BaCrPO6 (P312, no. 149) by PBEsol+SOC → largest spin moment on one atom 1.063 μB, largest orbital moment on one atom, in size 0.007 μB
Sr2CoZnO2S2 (P3m1, no. 156) by r²SCAN → largest spin moment on one atom 2.488 μB, median energy of the optical transitions 6.854 eV
RbCrVCl6 (P-31c, no. 163), +1% isotropic strain within the (0001) plane by WC → largest spin moment on one atom 3.018 μB
C4H12Br4FeP (F-43m, no. 216), +2% isotropic strain within the (001) plane by LDA → largest spin moment on one atom 3.573 μB